DFT results

| Formula | System | Method | Remark | ΔV_rel (q = -1, E_F = E_V) [Å3] | Relaxation volume (charge state -1, electron reservoir at the CBM) [Å3] | Slope of defect formation energy vs. (001) biaxial tensile strain, charge state -1, Fermi level at VBM [meV/%] | Strain derivative of the defect formation energy under uniaxial tension along [100], charge state -1, Fermi level at the VBM [meV/%] |
|---|---|---|---|---|---|---|---|
| monoclinic hafnium dioxide | Nb-O pair (Nb(Hf)–O(i)), in its lowest form at each charge | HSE06 | not checked against measurements | -2.3 | -2.4 | 86 | 58 |